DFT results

Crystal & Case & Functional & Remark & Result \\
\hline
Zn and Hf co-doped wurtzite Al0.67Sc0.33N (4.17% and 4.17% of cation sites, respectively) & fully relaxed, single Al28Sc16Hf2Zn2N48 SQS, single domain & HSE & not checked against measurements & stiffness coefficient C11 301 GPa; stiffness coefficient C12 149 GPa; stiffness coefficient C13 135 GPa; stiffness coefficient C33 190 GPa; stiffness coefficient C44 100 GPa \\
bare Si(100), with buckled dimers (p(2×2)) & F atom (bonded to Si of the surface) of reacted SiMe3F (split into C3H9Si (on Si) and F (on Si)), coverage 0.85 per nm² & PBEsol ΔSCF on r²SCAN+rVV10 geometries & not checked against measurements; other products may be lower & core-level F 1s binding-energy shift (relative to F bonded to Si in gaseous SiMe3F) -1.45 eV \\